Task: estimate the r2SCAN result for LaMgIn (space group P6̄2m, No. 189).
Answer: volume 28.7 Å³ per atom

Q: What does r2SCAN give for Si₆N₇ (space group P6/m, No. 175)?
A: The mean surface energy of the equilibrium shape is 1.04 J/m², the share of the equilibrium shape on its main form of face is 78 %, the flatness of the equilibrium shape is 1, the elongation of the equilibrium shape is 2.6, the sphericity of the equilibrium shape is 0.82 and the formation energy of a 5 nm particle is -0.877 eV per atom.

Task: estimate the r2SCAN result for Hf₅N₄ (space group I4/m, No. 87).
Answer: density 13.62 g/cm³, energy above competing phases 43 meV/atom, cohesive energy 7.37 eV/atom and states at Fermi level 0.44 per eV per atom

Task: estimate the r²SCAN+rVV10 result for AlSb₂ (space group Cmc2₁, No. 36).
Answer: density 4.72 g/cm³, energy above competing phases 81 meV/atom and cohesive energy 3.19 eV/atom

Task: estimate the r²SCAN+rVV10 result for the (101̄) surface plane of CaO₂ (space group C2/c, No. 15).
Answer: surface energy 0.71 J/m²

Q: What does r2SCAN give for Ni₈RuPt₇ (space group P4/mmm, No. 123)?
A: The largest atomic moment is 1.68 μB, the magnetisation is 0.64 T, the size of the spin polarisation at Fermi level is 60 % and the lead of parallel spins over the best other order is 28 meV per magnetic atom.

Q: What does r2SCAN give for Pd3Te (space group Cmcm)?
A: The density is 10.65 g/cm³, the energy above competing phases is 85 meV/atom, the cohesive energy is 3.83 eV/atom and the states at Fermi level is 0.41 per eV per atom.

Task: estimate the r2SCAN result for La2EuO2 (space group I4/mmm).
Answer: net magnetic moment 0.00 μB per atom

Q: What does r²SCAN+rVV10 give for BaRh₅Sb₃ (space group Cmcm, No. 63)?
A: The shear modulus is 48 GPa and the Young's modulus is 128 GPa.

Q: What does r²SCAN+rVV10 give for Ca2MgCdS4 (space group P2/m)?
A: The volume is 20.7 Å³ per atom.

Task: estimate the r2SCAN result for MnIn₃₀HfO₄₈ (space group R3̄, No. 148).
Answer: formation energy -1.91 eV per atom

Task: estimate the HSE06 result for CdZn₁₉Sn₂₀N₄₀ (space group P1, No. 1).
Answer: volume 13.6 Å³ per atom